Computed values

Within r²SCAN+rVV10, Co2VS3 (space group P21/m) is found to have a heat of formation of -0.65 eV per atom.

Within r2SCAN meta-GGA, orthorhombic ScCoSi3 (space group Cmmm) is found to have a heat of formation of -0.57 eV per atom.

tetragonal BaPr2Sc2O7 (space group P42/mnm) was studied in r2SCAN meta-GGA, where its heat of formation equals -3.64 eV per atom.

tetragonal Ti2MoSb (space group P4/mmm) was studied in r2SCAN meta-GGA, where its heat of formation equals -0.36 eV per atom.

ScH2Cl (space group R-3m) was studied in r²SCAN+rVV10, where its heat of formation equals -1.28 eV per atom.

Within r2SCAN meta-GGA, cubic Ca12Ag6Al (space group Im-3) is found to have a heat of formation of -0.20 eV per atom.

Within r²SCAN+rVV10, orthorhombic Rb2HfTeS2 (space group Cmcm) is found to have a heat of formation of -1.60 eV per atom.

Within r²SCAN+rVV10, Rb2BeCl4 (space group P21/m) is found to have a heat of formation of -2.13 eV per atom.

triclinic Ag2PbNpCl8 (space group P-1) was studied in r²SCAN+U, where its heat of formation equals -1.40 eV per atom.

Within r²SCAN+U, triclinic Co2Fe3V(PO4)6 (space group P1) is found to have a heat of formation of -2.19 eV per atom.

monoclinic Rb3CmP2S8 (space group P21) was studied in r²SCAN+rVV10, where its heat of formation equals -1.25 eV per atom.

Within r²SCAN+U, orthorhombic CuMgPt2O6 (space group Cmmm) is found to have a heat of formation of -1.24 eV per atom.

cubic Ir2ZnAl (space group Fm-3m) was studied in r2SCAN meta-GGA, where its heat of formation equals -0.67 eV per atom.

La4Zn2Al (space group R-3m) was studied in r2SCAN meta-GGA, where its heat of formation equals -0.24 eV per atom.

NaAlVF6 (space group P-31c) was studied in r²SCAN+U, where its heat of formation equals -3.40 eV per atom.

Within r2SCAN meta-GGA, Hg3SnH4 (space group P-1) is found to have a heat of formation of 0.10 eV per atom.

Within r²SCAN+rVV10, monoclinic GeVTe6 (space group C2/m) is found to have a heat of formation of -0.19 eV per atom.

Within r²SCAN+rVV10, triclinic NbCl4F (space group P-1) is found to have a heat of formation of -1.94 eV per atom.

Within r2SCAN meta-GGA, orthorhombic AgZn2Ga (space group Imm2) is found to have a heat of formation of 0.05 eV per atom.

monoclinic Ba(C2H2O4)(C2O4)·2H2O (space group C2/c) was studied in r²SCAN+rVV10, where its heat of formation equals -1.40 eV per atom.

Within r2SCAN meta-GGA, tetragonal NaTl2Cu2F7 (space group I4/mmm) is found to have a heat of formation of -2.04 eV per atom.

Within r²SCAN+rVV10, AgMg2GeSe4 (space group I-42m) is found to have a heat of formation of -0.73 eV per atom.

Within r²SCAN+U, CaMo2O4 (space group Cm) is found to have a heat of formation of -2.32 eV per atom.

orthorhombic WFeB2 (space group Amm2) was studied in r2SCAN meta-GGA, where its heat of formation equals -0.28 eV per atom.